Ge1 Na2 Te4 Zn1 (I-4), with the lattice vectors of Na2ZnSnTe4 / B3LYP / calculated band gap: 2.2 eV
K2NiF4-type Ba2ZrO4, +1% uniaxial strain parallel to [001] / HSE06 / mean transverse strain: -0.241 %